Computed values

Formula; Space group; Case; Functional; Remark; Result; expt.
GaSiO₃; P3̄1m, no. 162; -; r2SCAN meta-GGA; -; "maximum directional lattice thermal conductivity at 300 K from the Boltzmann transport equation with r2SCAN 49.70 W/m-K; κL(isotopically pure)/κL(natural) − 1 (r2SCAN, 300 K) 1.33 %"; -
TiSn₂O₄; P4₂/mbc, no. 135; -; r2SCAN meta-GGA; -; maximum directional lattice thermal conductivity at 300 K from the Boltzmann transport equation with r2SCAN 5.74 W/m-K; -
Sc2GeS; I41/amd; temperature: 300; r2SCAN meta-GGA; "without scattering by electrons; metallic, and in good metals electrons carry most of the heat; the lattice part leaves out scattering by electrons, so may be too high"; "maximum directional lattice thermal conductivity at 300 K from the Boltzmann transport equation with r2SCAN 22.08 W/m-K; mean κ_lat at 300 K with no phonon–isotope scattering (r2SCAN phonon BTE) 21.52 W/m-K; lattice contribution to the thermal conductivity along a at 300 K (Boltzmann transport, r2SCAN functional) 22.08 W/m-K; lattice contribution to the thermal conductivity along b at 300 K (Boltzmann transport, r2SCAN meta-GGA) 22.08 W/m-K; c-axis lattice thermal conductivity at 300 K from the Boltzmann transport equation with r2SCAN 16.71 W/m-K"; -
Mg₂ZnSe₂S; Cmc2₁, no. 36; -; r2SCAN meta-GGA; -; maximum directional lattice thermal conductivity at 300 K from the Boltzmann transport equation with r2SCAN 11.17 W/m-K; -
Si2Se; Cmcm; temperature: 300, grain: 1; r2SCAN+rVV10; without scattering by electrons; "maximum directional lattice thermal conductivity at 300 K from the Boltzmann transport equation with r2SCAN 31.70 W/m-K; mean κ_lat at 300 K with no phonon–isotope scattering (r2SCAN phonon BTE) 21.90 W/m-K; lattice contribution to the thermal conductivity along a at 300 K (Boltzmann transport, r2SCAN functional) 26.91 W/m-K; lattice contribution to the thermal conductivity along b at 300 K (Boltzmann transport, r2SCAN meta-GGA) 2.02 W/m-K; c-axis lattice thermal conductivity at 300 K from the Boltzmann transport equation with r2SCAN 31.70 W/m-K"; -
KSnSb; P63mc; -; r2SCAN+rVV10; -; maximum directional lattice thermal conductivity at 300 K from the Boltzmann transport equation with r2SCAN 2.79 W/m-K; -
CaAlO(BO₃); Ccc2, no. 37; -; r2SCAN meta-GGA; -; maximum directional lattice thermal conductivity at 300 K from the Boltzmann transport equation with r2SCAN 4.61 W/m-K; -
Cu₂GaAlTe₄; I4̄, no. 82; -; r2SCAN+rVV10; -; maximum directional lattice thermal conductivity at 300 K from the Boltzmann transport equation with r2SCAN 12.32 W/m-K; -
LiCaN; Pnma, no. 62; -; r2SCAN meta-GGA; -; maximum directional lattice thermal conductivity at 300 K from the Boltzmann transport equation with r2SCAN 11.89 W/m-K; -
BiO(PO₄); P2₁2₁2₁, no. 19; -; r2SCAN meta-GGA; -; maximum directional lattice thermal conductivity at 300 K from the Boltzmann transport equation with r2SCAN 4.88 W/m-K; -
ilmenite-type LiNbO3; R-3; -; r2SCAN meta-GGA; -; maximum directional lattice thermal conductivity at 300 K from the Boltzmann transport equation with r2SCAN 3.18 W/m-K; -
scheelite-type SrCrO₄; -; -; r2SCAN meta-GGA; -; maximum directional lattice thermal conductivity at 300 K from the Boltzmann transport equation with r2SCAN 2.92 W/m-K; -
CuIn3P2Te2; P-4m2; -; r2SCAN meta-GGA; -; "maximum directional lattice thermal conductivity at 300 K from the Boltzmann transport equation with r2SCAN 12.71 W/m-K; κL(isotopically pure)/κL(natural) − 1 (r2SCAN, 300 K) 1.47 %"; -
La2SiO5; P21/c; -; r2SCAN meta-GGA; -; "maximum directional lattice thermal conductivity at 300 K from the Boltzmann transport equation with r2SCAN 3.63 W/m-K; κL(isotopically pure)/κL(natural) − 1 (r2SCAN, 300 K) 0.19 %"; -
half-Heusler LiMgSb; -; -; r2SCAN meta-GGA; -; maximum directional lattice thermal conductivity at 300 K from the Boltzmann transport equation with r2SCAN 10.70 W/m-K; -
perovskite LaLuO₃; -; -; r2SCAN meta-GGA; -; "maximum directional lattice thermal conductivity at 300 K from the Boltzmann transport equation with r2SCAN 2.93 W/m-K; κL(isotopically pure)/κL(natural) − 1 (r2SCAN, 300 K) 0.13 %"; -
zircon (ZrSiO₄); -; temperature: 300; r2SCAN meta-GGA; -; "maximum directional lattice thermal conductivity at 300 K from the Boltzmann transport equation with r2SCAN 24.16 W/m-K; mean κ_lat at 300 K with no phonon–isotope scattering (r2SCAN phonon BTE) 21.93 W/m-K; Γ_4ph/Γ_total of heat-carrying phonons at 300 K (r2SCAN, BTE) 3.7 %; cutoff MFP giving half of the total lattice thermal conductivity at 300 K by the BTE with the r2SCAN meta-GGA 54.3 nm; lattice contribution to the thermal conductivity along a at 300 K (Boltzmann transport, r2SCAN functional) 20.19 W/m-K; lattice contribution to the thermal conductivity along b at 300 K (Boltzmann transport, r2SCAN meta-GGA) 20.19 W/m-K"; thermal conductivity 0.0401 W/(cm K) (zircon, single crystal, in the basal plane, 318.7 K, natural crystal with some impurity)
Cu₂BeGeTe₄; I4̄, no. 82; -; r2SCAN+rVV10; -; maximum directional lattice thermal conductivity at 300 K from the Boltzmann transport equation with r2SCAN 12.92 W/m-K; -
PbBi₂Te₄; R3̄m, no. 166; -; r2SCAN+rVV10; -; maximum directional lattice thermal conductivity at 300 K from the Boltzmann transport equation with r2SCAN 1.54 W/m-K; -
ZnAlSbTe; R3m, no. 160; -; r2SCAN meta-GGA; -; "maximum directional lattice thermal conductivity at 300 K from the Boltzmann transport equation with r2SCAN 16.11 W/m-K; κL(isotopically pure)/κL(natural) − 1 (r2SCAN, 300 K) 4.0 %"; -
Pb2MgO5; Cmcm; -; r2SCAN meta-GGA; -; maximum directional lattice thermal conductivity at 300 K from the Boltzmann transport equation with r2SCAN 6.07 W/m-K; -
AgZnGaTe₃; C222₁, no. 20; temperature: 300; r2SCAN meta-GGA; -; "maximum directional lattice thermal conductivity at 300 K from the Boltzmann transport equation with r2SCAN 3.10 W/m-K; mean κ_lat at 300 K with no phonon–isotope scattering (r2SCAN phonon BTE) 2.79 W/m-K; Γ_4ph/Γ_total of heat-carrying phonons at 300 K (r2SCAN, BTE) 20.9 %; cutoff MFP giving half of the total lattice thermal conductivity at 300 K by the BTE with the r2SCAN meta-GGA 112.9 nm; lattice contribution to the thermal conductivity along a at 300 K (Boltzmann transport, r2SCAN functional) 2.33 W/m-K; lattice contribution to the thermal conductivity along b at 300 K (Boltzmann transport, r2SCAN meta-GGA) 2.87 W/m-K"; -
MgCdSn₂P₄; I4̄, no. 82; -; r2SCAN+rVV10; -; maximum directional lattice thermal conductivity at 300 K from the Boltzmann transport equation with r2SCAN 14.53 W/m-K; -
Sr2La2MgTi3O12; P1; -; r2SCAN meta-GGA; -; maximum directional lattice thermal conductivity at 300 K from the Boltzmann transport equation with r2SCAN 2.64 W/m-K; -
chalcopyrite CuAlSe2; I-42d; temperature: 300, grain: 1; r2SCAN meta-GGA; -; "maximum directional lattice thermal conductivity at 300 K from the Boltzmann transport equation with r2SCAN 6.13 W/m-K; mean κ_lat at 300 K with no phonon–isotope scattering (r2SCAN phonon BTE) 5.81 W/m-K; Γ_4ph/Γ_total of heat-carrying phonons at 300 K (r2SCAN, BTE) 14.1 %; cutoff MFP giving half of the total lattice thermal conductivity at 300 K by the BTE with the r2SCAN meta-GGA 147.3 nm; lattice contribution to the thermal conductivity along a at 300 K (Boltzmann transport, r2SCAN functional) 5.58 W/m-K; lattice contribution to the thermal conductivity along b at 300 K (Boltzmann transport, r2SCAN meta-GGA) 5.58 W/m-K"; -
ZnAl2Se2S2; C2; -; r2SCAN+rVV10; -; maximum directional lattice thermal conductivity at 300 K from the Boltzmann transport equation with r2SCAN 12.03 W/m-K; -
Tl₂Cu₂HfS₄; C2/m, no. 12; -; r2SCAN meta-GGA; -; maximum directional lattice thermal conductivity at 300 K from the Boltzmann transport equation with r2SCAN 1.26 W/m-K; -
ordered MgSe₀.₂S₀.₈; I4/mmm, no. 139; -; r2SCAN+rVV10; -; maximum directional lattice thermal conductivity at 300 K from the Boltzmann transport equation with r2SCAN 9.73 W/m-K; -
CuInSnS4; Imma; -; r2SCAN meta-GGA; -; maximum directional lattice thermal conductivity at 300 K from the Boltzmann transport equation with r2SCAN 4.26 W/m-K; -
Ba₄TiO₆; R3̄c, no. 167; -; r2SCAN meta-GGA; -; maximum directional lattice thermal conductivity at 300 K from the Boltzmann transport equation with r2SCAN 2.38 W/m-K; -
CuGaTeS; I212121; temperature: 300; r2SCAN+rVV10; -; "maximum directional lattice thermal conductivity at 300 K from the Boltzmann transport equation with r2SCAN 6.54 W/m-K; mean κ_lat at 300 K with no phonon–isotope scattering (r2SCAN phonon BTE) 6.00 W/m-K; Γ_4ph/Γ_total of heat-carrying phonons at 300 K (r2SCAN, BTE) 13.0 %; cutoff MFP giving half of the total lattice thermal conductivity at 300 K by the BTE with the r2SCAN meta-GGA 96.8 nm; lattice contribution to the thermal conductivity along a at 300 K (Boltzmann transport, r2SCAN functional) 6.54 W/m-K; lattice contribution to the thermal conductivity along b at 300 K (Boltzmann transport, r2SCAN meta-GGA) 5.75 W/m-K"; -
Cd2ZnSe3; Imm2; -; r2SCAN+rVV10; -; maximum directional lattice thermal conductivity at 300 K from the Boltzmann transport equation with r2SCAN 5.53 W/m-K; -